We ran r2SCAN meta-GGA on YbFeIn2 (Cmcm) and found that its mass per unit volume is 8.687 g/cc, its ⟨dNN⟩ is 2.810 angstrom, its lattice parameter a is 4.327 angstrom, its lattice parameter b is 10.77 angstrom, its c-axis lattice parameter is 7.522 angstrom and its mean bond length between the Fe site and its 9 nearest neighbours is 2.882 angstrom.
When MgHf3Ir2NiIn2 (Amm2) is calculated with rVV10, the mean density of states in a window of roughly ±0.2 eV centred on EF is 0.579 states/eV per atom.
Measurements on unstrained CrN (orthorhombic, Pnma) find an ordered moment of 2.4 μB (for Cr). We ran r2SCAN meta-GGA on tetragonal CrN (chromium nitride) (I4/mmm, No. 139) (+2% biaxial strain in the (110) plane, other dimensions held) and found that its mean density of states in a window of roughly ±0.4 eV centred on EF is 0.129 states/eV per atom, its maximum site-projected spin moment is 2.703 μB, its E_strain is 15.38 meV atom⁻¹ and its average in-plane stress (tensile positive) is 13.04 GPa.
We ran r2SCAN meta-GGA on monoclinic Al6NiCoPt2 (Pm, No. 6) (+4.5% biaxial strain in the (001) plane, other dimensions held) and found that its mean density of states in a window of roughly ±0.2 eV centred on EF is 0.326 states/eV per atom, its E_strain is 62.10 meV atom⁻¹ and its average in-plane stress (tensile positive) is 13.54 GPa.
We ran DFT (PBEsol) on tetragonal TiZrSi (I4/mmm, No. 139) and found that its bulk modulus B0 is 141 GPa.
We ran r2SCAN meta-GGA on CuIn3 (Pm-3m) and found that its ΔEf is 0.18 eV/atom.
We ran PET-OMAD-S (machine-learned potential) on Ga2AsBi (I-42d) and found that its bulk modulus B0 is 50 GPa.
When Nb8AlCr3Mo4 (Pm-3m) is calculated with DFT (PBEsol), the calculated band gap is 0.00 eV.
We ran HSE06+D3 on trigonal Al6Te2Se3S (P3m1, No. 156) (-2% biaxial strain in the (0001) plane) and found that its relative change in the (0001) interplanar spacing is 1.143 %.
We ran PET-MAD-S 1.6 (machine-learned potential) on monoclinic Hg4Ba3Ge2 (C2/m, No. 12) and found that its min. optical phonon freq. at Γ (imag. as negative) is 27.22 cm⁻¹.
We ran DFT (PBEsol) on monoclinic SnGa2In2O8 (C2/m, No. 12) and found that its me* is 0.21 m₀.
We ran DFT-LDA on Mn2S3 (R-3c) and found that its mean density of states in a window of roughly ±0.2 eV centred on EF is 0.689 states/eV per atom and its maximum site-projected spin moment is 1.888 μB.